crystal; symmetry; method; remark; result
Y3Ir2Ge3; Cmcm; r2SCAN meta-GGA; -; "elastic constant (C44) 62.2 GPa; elastic constant (C55) 56.5 GPa; elastic constant (C66) 49.5 GPa"
SbS8Cl3; P-1; r²SCAN+rVV10; -; "elastic constant (C24) 1.7 GPa; elastic constant (C25) 0.8 GPa; elastic constant (C26) -2.0 GPa; elastic constant (C34) 0.5 GPa; elastic constant (C35) -1.4 GPa; elastic constant (C36) 0.0 GPa"
Ba2Zr3S8; C2/m; r²SCAN+rVV10; -; "elastic constant (C11) 78.1 GPa; elastic constant (C12) 27.4 GPa; elastic constant (C13) 43.9 GPa; elastic constant (C22) 80.1 GPa; elastic constant (C23) 48.3 GPa; elastic constant (C33) 90.8 GPa"
Er2FeSi2; C2/m, No. 12; r2SCAN meta-GGA; -; "elastic constant (C11) 178 GPa; elastic constant (C12) 61.9 GPa; elastic constant (C13) 42.7 GPa; elastic constant (C22) 198 GPa; elastic constant (C23) 56.1 GPa; elastic constant (C33) 203 GPa"
La2Au7Al3; P2/m, No. 10; r2SCAN meta-GGA; -; "elastic constant (C44) 37.2 GPa; elastic constant (C55) 39.9 GPa; elastic constant (C66) 42.8 GPa; elastic constant (C15) -0.7 GPa; elastic constant (C25) -4.1 GPa; elastic constant (C35) 4.6 GPa"
Sr2ZnO3; Pnma, No. 62; r2SCAN meta-GGA; -; "elastic constant (C44) 51.8 GPa; elastic constant (C55) 59.5 GPa; elastic constant (C66) 59.3 GPa"
BaSr4S5; Immm, No. 71; r²SCAN+rVV10; -; "elastic constant (C44) 24.9 GPa; elastic constant (C55) 51.3 GPa; elastic constant (C66) 24.9 GPa"
Zr6Ir7Al16; Fm-3m, No. 225; r2SCAN meta-GGA; -; "elastic constant (C11) 271 GPa; elastic constant (C12) 119 GPa; elastic constant (C44) 113 GPa"
Na4CoTeO6; P2/c, No. 13; r²SCAN+U; -; elastic constant (C46) -13.3 GPa
Sr6CdZr(BO3)6; R-3, No. 148; r2SCAN meta-GGA; -; "elastic constant (C11) 118 GPa; elastic constant (C12) 42.1 GPa; elastic constant (C13) 54.4 GPa; elastic constant (C33) 168 GPa; elastic constant (C44) 46.4 GPa; elastic constant (C14) -1.8 GPa"
C12H10CoN8; P-1, No. 2; r²SCAN+rVV10; -; "elastic constant (C24) 2.1 GPa; elastic constant (C25) -0.4 GPa; elastic constant (C26) 7.2 GPa; elastic constant (C34) 4.1 GPa; elastic constant (C35) -0.5 GPa; elastic constant (C36) -1.7 GPa"
La2Ir3Ge5; Ibam, No. 72; r2SCAN meta-GGA; -; "elastic constant (C44) 78.9 GPa; elastic constant (C55) 54.8 GPa; elastic constant (C66) 76.4 GPa"
Co2In3; C2/m, No. 12; r2SCAN meta-GGA; -; "elastic constant (C11) 148 GPa; elastic constant (C12) 44.1 GPa; elastic constant (C13) 53.1 GPa; elastic constant (C22) 157 GPa; elastic constant (C23) 38.8 GPa; elastic constant (C33) 202 GPa"
C6H12Cl4N2O2Sn; P-1, No. 2; r²SCAN+rVV10; -; "elastic constant (C44) 5.4 GPa; elastic constant (C55) 6.8 GPa; elastic constant (C66) 4.0 GPa; elastic constant (C14) 1.2 GPa; elastic constant (C15) -2.8 GPa; elastic constant (C16) -2.0 GPa"
LaCoIn2Bi; P4/mmm; r²SCAN+rVV10; -; "elastic constant (C11) 139 GPa; elastic constant (C12) 42.6 GPa; elastic constant (C13) 39.1 GPa; elastic constant (C33) 113 GPa; elastic constant (C44) 23.1 GPa; elastic constant (C66) 11.2 GPa"
Bi2ZnS4; Fd-3m, No. 227; r²SCAN+rVV10; -; "elastic constant (C11) 97.7 GPa; elastic constant (C12) 56.0 GPa; elastic constant (C44) 26.0 GPa"
Y4GeSeS2; P2/m, No. 10; r2SCAN meta-GGA; -; "elastic constant (C11) 152 GPa; elastic constant (C12) 43.0 GPa; elastic constant (C13) 56.0 GPa; elastic constant (C22) 153 GPa; elastic constant (C23) 57.4 GPa; elastic constant (C33) 134 GPa"
Sr3NiInO6; C2/c, No. 15; r²SCAN+U; -; "elastic constant (C11) 221 GPa; elastic constant (C12) 74.4 GPa; elastic constant (C13) 88.3 GPa; elastic constant (C22) 199 GPa; elastic constant (C23) 61.5 GPa; elastic constant (C33) 209 GPa"
Ca2GaBiP; P21/m, No. 11; r²SCAN+rVV10; elastically unstable; "elastic constant (C11) 53.5 GPa; elastic constant (C12) 25.5 GPa; elastic constant (C13) 30.9 GPa; elastic constant (C22) 91.2 GPa; elastic constant (C23) 20.5 GPa; elastic constant (C33) 57.6 GPa"
Sr2MgSb2; Cmc21, No. 36; r²SCAN+rVV10; -; "elastic constant (C44) 18.2 GPa; elastic constant (C55) 29.7 GPa; elastic constant (C66) 32.0 GPa"
C14H12F12I2N2; P-1, No. 2; r²SCAN+rVV10; -; "elastic constant (C24) 2.7 GPa; elastic constant (C25) 3.7 GPa; elastic constant (C26) 3.0 GPa; elastic constant (C34) 12.2 GPa; elastic constant (C35) 9.2 GPa; elastic constant (C36) 5.9 GPa"
Ti3C2O; C2/m, No. 12; r2SCAN meta-GGA; -; elastic constant (C46) 4.5 GPa
cordylite (NaBaCe2(CO3)4F); -; r²SCAN+U; -; "elastic constant (C11) 161 GPa; elastic constant (C12) 74.7 GPa; elastic constant (C13) 45.6 GPa; elastic constant (C33) 119 GPa; elastic constant (C44) 23.7 GPa"
kesterite Cu2BeSnSe4; -; r2SCAN meta-GGA; -; elastic constant (C16) 0.6 GPa